Within rVV10, a nanosheet of HfZrSe₃Te (C2/m) (3-layer) (remark: doubtful: differences from other cells or methods may come from unequal k-meshes, smearings or other settings) is found to have a cleavage energy of 0.46 J m⁻². A nanosheet of W₂ReS₆ (Cm) (1L nanosheet) was studied in rev-vdW-DF2, where its cleavage energy equals 0.43 J m⁻². Within r²SCAN+D3(BJ), a sheet of PtSe2 (R-3m) (2 layers) is found to have a cleavage energy of 0.40 J m⁻². Within MACE-MPA-0+D3(BJ) (machine-learned potential), a nanosheet of O3-NiO₂ (2-layer) is found to have a cleavage energy of 0.33 J m⁻².